Computed values

Formula & Space group & Method & Result \\
\hline
KScO₂ & R3̄m & DFT-HSE06 & mean atomic volume 13.7 Å3/atom \\
Rh₂Hg₂B & Cmcm & DFT-r2SCAN & formation energy from the elements -0.13 eV per atom \\